According to HSE06 + SOC, B2C2Sr (No. 140) has a undoped Seebeck coefficient with scattering by density of states (600 K) of -231 μV/K and a undoped Seebeck coefficient with scattering by density of states (900 K) of -243 μV/K. At the r2SCAN + SOC level, In2P2Sr (No. 194) (remark: The undoped crystal's own electrons and holes change the coefficient by 10 μV/K or more up to 10¹⁸ per cm³ at 900 K, and the second set's often at heavier doping and lower temperature too. Those values hang on the gap, and on giving electrons and holes the same relaxation time. r2SCAN usually makes a gap too narrow. HSE06 gives these bands a gap of 1.03 eV) shows a undoped Seebeck coefficient with scattering by density of states (900 K) of -16 μV/K. According to HSE06 + SOC, weberite-type Ag2O7Te2 (remark: The holes are so heavy that they may hop rather than move in bands, which the calculation assumes) has a undoped Seebeck coefficient with scattering by density of states (600 K) of -533 μV/K and a undoped Seebeck coefficient with scattering by density of states (900 K) of -354 μV/K. According to r2SCAN + SOC, Hg5Te4Se (R3m) (remark: The undoped crystal's own electrons and holes change the coefficient by 10 μV/K or more up to 10¹⁹ per cm³ at 300 K, up to 10²⁰ at 600 K and up to 10²⁰ at 900 K, and the second set's often at heavier doping and lower temperature too. Those values, of which some even have their sign reversed, hang on the overlap, and on giving electrons and holes the same relaxation time. r2SCAN can close a real gap. HSE06 gives these bands no gap) has a undoped Seebeck coefficient with scattering by density of states (300 K) of 5 μV/K. At the HSE06 + SOC level, CuInSSe (No. 24) shows a undoped Seebeck coefficient with scattering by density of states (600 K) of -798 μV/K and a undoped Seebeck coefficient with scattering by density of states (900 K) of -518 μV/K. According to HSE06 + SOC, Ba2Ca3SrTe6 (No. 12) has a undoped Seebeck coefficient with scattering by density of states (900 K) of -116 μV/K. At the HSE06 + SOC level, SC16 GaAs (Pa-3) shows a undoped Seebeck coefficient with scattering by density of states (300 K) of -37 μV/K and a undoped Seebeck coefficient with scattering by density of states (900 K) of -26 μV/K. According to HSE06 + SOC, AsBa2NZn (No. 11) has a undoped Seebeck coefficient with scattering by density of states (600 K) of 843 μV/K. According to r2SCAN + SOC, cubic CdO2 (Pa-3) has a undoped Seebeck coefficient with scattering by density of states (900 K) of 64 μV/K. At the r2SCAN + SOC level, hafnium pentatelluride (No. 63) (remark: The undoped crystal's own electrons and holes change the coefficient by 10 μV/K or more up to 10¹⁹ per cm³ at 300 K, up to 10²⁰ at 600 K and up to 10²⁰ at 900 K, and the second set's often at heavier doping and lower temperature too. Those values, of which some even have their sign reversed, hang on the overlap, and on giving electrons and holes the same relaxation time. r2SCAN can close a real gap. HSE06 gives these bands a gap of 0.06 eV) shows a undoped Seebeck coefficient with scattering by density of states (300 K) of 23 μV/K. According to HSE06 + SOC, CuCoZrS4 (Imma) has a undoped Seebeck coefficient with scattering by density of states (600 K) of -580 μV/K and a undoped Seebeck coefficient with scattering by density of states (900 K) of -316 μV/K. At the r2SCAN + SOC level, AuCoS2 (No. 194) (remark: The undoped crystal's own electrons and holes change the coefficient by 10 μV/K or more up to 10¹⁹ per cm³ at 600 K and up to 10²⁰ at 900 K, and the second set's often at heavier doping and lower temperature too. Those values, of which some even have their sign reversed, hang on the gap, and on giving electrons and holes the same relaxation time. r2SCAN usually makes a gap too narrow. HSE06 gives these bands a gap of 1.17 eV) shows a undoped Seebeck coefficient with scattering by density of states (900 K) of 8 μV/K. According to HSE06 + SOC, Ge2S5Sb2 (No. 164) has a undoped Seebeck coefficient with scattering by density of states (300 K) of 28 μV/K, a undoped Seebeck coefficient with scattering by density of states (600 K) of 13 μV/K and a undoped Seebeck coefficient with scattering by density of states (900 K) of 7 μV/K. At the HSE06 + SOC level, BaPd2S4 (No. 11) shows a undoped Seebeck coefficient with scattering by density of states (900 K) of -941 μV/K. At the HSE06 + SOC level, AsISe (No. 14) shows a undoped Seebeck coefficient with scattering by density of states (900 K) of -867 μV/K. According to HSE06, Ge3Ru2 (No. 60) has a undoped Seebeck coefficient with scattering by density of states (600 K) of 711 μV/K and a undoped Seebeck coefficient with scattering by density of states (900 K) of 466 μV/K. According to HSE06 + SOC, In2Se3 (P-3m1) has a undoped Seebeck coefficient with scattering by density of states (300 K) of -992 μV/K. According to HSE06 + SOC, S3Sn4Te (No. 6) has a undoped Seebeck coefficient with scattering by density of states (300 K) of 148 μV/K. According to r2SCAN + SOC, tungsten diselenide (No. 187) (remark: The undoped crystal's own electrons and holes change the coefficient by 10 μV/K or more up to 10¹⁸ per cm³ at 900 K, and the second set's often at heavier doping and lower temperature too. Those values hang on the gap, and on giving electrons and holes the same relaxation time. r2SCAN usually makes a gap too narrow. HSE06 gives these bands a gap of 1.42 eV) has a undoped Seebeck coefficient with scattering by density of states (600 K) of 144 μV/K and a undoped Seebeck coefficient with scattering by density of states (900 K) of 180 μV/K. At the r2SCAN + SOC level, molybdenum ditelluride (No. 187) (remark: The undoped crystal's own electrons and holes change the coefficient by 10 μV/K or more up to 10¹⁹ per cm³ at 900 K, and the second set's often at heavier doping and lower temperature too. Those values hang on the gap, and on giving electrons and holes the same relaxation time. r2SCAN usually makes a gap too narrow. HSE06 gives these bands a gap of 1.17 eV) shows a undoped Seebeck coefficient with scattering by density of states (900 K) of 57 μV/K. According to r2SCAN + SOC, Ba5BiO2Sb (No. 123) (remark: The undoped crystal's own electrons and holes change the coefficient by 10 μV/K or more up to 10¹⁸ per cm³ at 600 K and up to 10¹⁹ at 900 K, and the second set's often at heavier doping and lower temperature too. Those values, of which some even have their sign reversed, hang on the gap, and on giving electrons and holes the same relaxation time. r2SCAN usually makes a gap too narrow. HSE06 gives these bands a gap of 0.52 eV) has a undoped Seebeck coefficient with scattering by density of states (300 K) of 18 μV/K. According to r2SCAN + SOC, Al2GeTe (I-42d) has a undoped Seebeck coefficient with scattering by density of states (600 K) of 71 μV/K. At the HSE06 + SOC level, Cd2HgO3 (No. 44) shows a undoped Seebeck coefficient with scattering by density of states (300 K) of -401 μV/K, a undoped Seebeck coefficient with scattering by density of states (600 K) of -174 μV/K and a undoped Seebeck coefficient with scattering by density of states (900 K) of -112 μV/K. At the r2SCAN + SOC level, CaLa2Te4 (No. 122) shows a undoped Seebeck coefficient with scattering by density of states (600 K) of 33 μV/K. At the r2SCAN + SOC level, Bi3InO7 (No. 20) (remark: The undoped crystal's own electrons and holes change the coefficient by 10 μV/K or more up to 10¹⁹ per cm³ at 300 K, up to 10²⁰ at 600 K and up to 10²¹ at 900 K, and the second set's often at heavier doping and lower temperature too. Those values hang on the gap, and on giving electrons and holes the same relaxation time. r2SCAN usually makes a gap too narrow. HSE06 gives these bands a gap of 0.39 eV) shows a undoped Seebeck coefficient with scattering by density of states (900 K) of 62 μV/K. At the r2SCAN + SOC level, BiSb3Te6 (No. 160) (remark: The undoped crystal's own electrons and holes change the coefficient by 10 μV/K or more up to 10¹⁹ per cm³ at 300 K, up to 10¹⁹ at 600 K and up to 10²⁰ at 900 K, and the second set's often at heavier doping and lower temperature too. Those values hang on the gap, and on giving electrons and holes the same relaxation time. r2SCAN usually makes a gap too narrow. HSE06 gives these bands a gap of 0.13 eV) shows a undoped Seebeck coefficient with scattering by density of states (300 K) of 16 μV/K. According to HSE06 + SOC, Al2Mg2Se5 (No. 164) has a undoped Seebeck coefficient with scattering by density of states (900 K) of -1089 μV/K. According to HSE06 + SOC, Bi2CaMg2 (No. 164) has a undoped Seebeck coefficient with scattering by density of states (300 K) of 237 μV/K and a undoped Seebeck coefficient with scattering by density of states (600 K) of 226 μV/K. At the HSE06 + SOC level, As2Rb2Sn (No. 72) shows a undoped Seebeck coefficient with scattering by density of states (900 K) of -883 μV/K. At the HSE06 + SOC level, GeTe6Ti (No. 12) shows a undoped Seebeck coefficient with scattering by density of states (600 K) of -57 μV/K and a undoped Seebeck coefficient with scattering by density of states (900 K) of 25 μV/K. According to HSE06 + SOC, Bi8Te9 (No. 166) has a undoped Seebeck coefficient with scattering by density of states (300 K) of 8 μV/K. At the HSE06 + SOC level, Ga2Se4Sn (No. 66) shows a undoped Seebeck coefficient with scattering by density of states (900 K) of 545 μV/K.